First-principles data

ZrSc₃N₄ (Pm-3m) was studied in PET-OMAD-S (machine-learned potential), where its energy of formation equals -2.11 eV per atom.
B2 TiOs (Pm-3m) was studied in revTPSS, where its energy of formation equals -0.72 eV per atom.